First-principles data

According to RPBE, monoclinic Mo1 Si8 W3 in #10 has a density of states within about 0.4 eV of the Fermi energy of 0.118 states/eV per atom.
At the PBEsol level, rhombohedral Al4 C6 Ta3 in #166 shows a density of states within about 0.4 eV of the Fermi energy of 0.216 states/eV per atom.
At the PBEsol level, ZnNi₂O₄ spinel (FM state) shows a density of states within about 0.4 eV of the Fermi energy of 0.537 states/eV per atom, a spin polarisation in the vicinity of the Fermi level of 81.11 % and a maximum spin magnetic moment on a single atom of 0.748 μ_B.
At the r2SCAN level, monoclinic Hf3 N7 Zr4 in #12 shows a density of states within about 0.4 eV of the Fermi energy of 0.312 states/eV per atom.
According to PBE, orthorhombic B3 Co1 Ni2 in #38 (under biaxial strain of +2% in the (001) plane) has a density of states within about 0.4 eV of the Fermi energy of 0.418 states/eV per atom, a strain energy per atom of 8.607 meV per atom and a half-trace of the in-plane stress tensor (compression negative) of 8.344 GPa.
According to PBE, trigonal C6 Ta5 V1 in #164 (uniaxial strain ε = +1.5% along [112̄0]) has a density of states within about 0.4 eV of the Fermi energy of 0.372 states/eV per atom, a strain energy per atom of 3.300 meV per atom and a uniaxial stress (tension positive) of 6.928 GPa.
According to TPSS, tetragonal B2 Si1 V5 in #140 has a density of states within about 0.4 eV of the Fermi energy of 0.471 states/eV per atom.
At the PBEsol level, GdSn3 in P4/mmm shows a density of states within about 0.4 eV of the Fermi energy of 0.725 states/eV per atom and a maximum spin magnetic moment on a single atom of 6.728 μ_B.
At the PBE level, orthorhombic Co1 Fe2 Ni1 in #38 shows a density of states within about 0.4 eV of the Fermi energy of 0.984 states/eV per atom, a spin polarisation in the vicinity of the Fermi level of -54.09 % and a maximum spin magnetic moment on a single atom of 2.707 μ_B.
According to PBE+D3(BJ), orthorhombic B7 P8 Sc1 in #25 has a density of states within about 0.4 eV of the Fermi energy of 0.187 states/eV per atom.
At the PBE level, monoclinic Ag8 K1 Lu1 Sb4 in #12 (P = 6 GPa) shows a density of states within about 0.4 eV of the Fermi energy of 0.196 states/eV per atom.
At the rVV10 level, hexagonal Mn1 Mo1 P2 in #187 (P = 3 GPa) shows a density of states within about 0.4 eV of the Fermi energy of 0.511 states/eV per atom and a maximum spin magnetic moment on a single atom of 1.437 μ_B.
According to PBEsol, Co2Ni3Si10 in R-3m (+0.8% biaxial strain in the (0001) plane) has a density of states within about 0.4 eV of the Fermi energy of 0.227 states/eV per atom, a strain energy per atom of 1.697 meV per atom and a half-trace of the in-plane stress tensor (compression negative) of 2.629 GPa.
At the r2SCAN level, hexagonal Hf1 Mo2 N3 in #194 (under biaxial strain of +2% in the (112̄0) plane) shows a density of states within about 0.4 eV of the Fermi energy of 0.341 states/eV per atom, a strain energy per atom of 17.37 meV per atom and a half-trace of the in-plane stress tensor (compression negative) of 13.28 GPa.
At the PBEsol level, rhombohedral Co1 Fe8 Mn3 in #155 (-2.25% axial strain along [11̄00] at fixed cross-section) shows a density of states within about 0.4 eV of the Fermi energy of 1.244 states/eV per atom, a strain energy per atom of 9.566 meV per atom and a uniaxial stress (tension positive) of -14.06 GPa.
At the PBE level, orthorhombic Si8 Ta1 W3 in #47 (under biaxial strain of +3% in the (001) plane) shows a density of states within about 0.4 eV of the Fermi energy of 0.225 states/eV per atom, a strain energy per atom of 34.08 meV per atom and a half-trace of the in-plane stress tensor (compression negative) of 12.34 GPa.
At the LDA level, VSn3S7Se in P3m1 shows a density of states within about 0.4 eV of the Fermi energy of 0.245 states/eV per atom, a spin polarisation in the vicinity of the Fermi level of 67.04 % and a maximum spin magnetic moment on a single atom of 1.090 μ_B.
According to LDA, Ti2Ni2GeSi in P21/m (+1% biaxial strain in the (010) plane, other dimensions held) (remark: doubtful: the average over energy may be far from the value at the Fermi level itself, and can even change the other way) has a density of states within about 0.4 eV of the Fermi energy of 0.516 states/eV per atom.
At the PBEsol level, tetragonal O4 Ta1 Ti1 in #113 (under biaxial strain of -0.75% in the (001) plane) shows a density of states within about 0.4 eV of the Fermi energy of 0.525 states/eV per atom, a spin polarisation in the vicinity of the Fermi level of 41.92 %, a maximum spin magnetic moment on a single atom of 0.515 μ_B, a strain energy per atom of 1.570 meV per atom and a half-trace of the in-plane stress tensor (compression negative) of -2.792 GPa.
At the r2SCAN level, orthorhombic Cd3 Pb3 S1 Te5 in #47 (remark: doubtful) shows a density of states within about 0.4 eV of the Fermi energy of 0.142 states/eV per atom.
At the revTPSS level, V3Ti2Ge3 in P63/mcm shows a density of states within about 0.4 eV of the Fermi energy of 0.802 states/eV per atom, a spin polarisation in the vicinity of the Fermi level of 14.19 % and a maximum spin magnetic moment on a single atom of 0.853 μ_B.
At the PBEsol level, tetragonal Cr1 O6 Os1 in #127 shows a density of states within about 0.4 eV of the Fermi energy of 0.459 states/eV per atom.
At the PBE level, rhombohedral Co3 Ir2 Si10 in #166 (under biaxial strain of -0.8% in the (010) plane) shows a density of states within about 0.4 eV of the Fermi energy of 0.335 states/eV per atom.
According to PW91, hexagonal Hf1 N2 W1 in #174 has a density of states within about 0.4 eV of the Fermi energy of 0.159 states/eV per atom.
At the AM05 level, orthorhombic Co4 Ni1 Si10 in #71 (under biaxial strain of +1.6% in the (001) plane) shows a density of states within about 0.4 eV of the Fermi energy of 0.299 states/eV per atom.
According to PBE, RuCo2NiSi8 in Pmmm has a density of states within about 0.4 eV of the Fermi energy of 0.344 states/eV per atom.
At the AM05 level, ZrPtPd2Ge2 in P2/m shows a density of states within about 0.4 eV of the Fermi energy of 0.595 states/eV per atom.
According to PBEsol, monoclinic B3 Co4 in #15 (uniaxial strain ε = +0.5% along [100]) has a density of states within about 0.4 eV of the Fermi energy of 0.929 states/eV per atom, a spin polarisation in the vicinity of the Fermi level of -19.18 %, a maximum spin magnetic moment on a single atom of 0.252 μ_B, a strain energy per atom of 0.237 meV per atom and a uniaxial stress (tension positive) of 1.725 GPa.
According to AM05, monoclinic Al9 Co2 in #14 (in the unit cell of Ir₂Al₉) has a density of states within about 0.4 eV of the Fermi energy of 0.304 states/eV per atom.
According to PBE+D3(BJ), hexagonal Mo3 Se8 Ta1 in #187 (under biaxial strain of -0.8% in the (0001) plane) (remark: doubtful) has a density of states within about 0.4 eV of the Fermi energy of 0.206 states/eV per atom.
According to PBEsol, orthorhombic C3 N4 Nb5 V2 in #44 (under biaxial strain of +2.4% in the (001) plane) has a density of states within about 0.4 eV of the Fermi energy of 0.573 states/eV per atom, a strain energy per atom of 20.76 meV per atom and a half-trace of the in-plane stress tensor (compression negative) of 13.56 GPa.
According to PBE, CrTiMoN3 in P3m1 (remark: doubtful) has a density of states within about 0.4 eV of the Fermi energy of 0.810 states/eV per atom.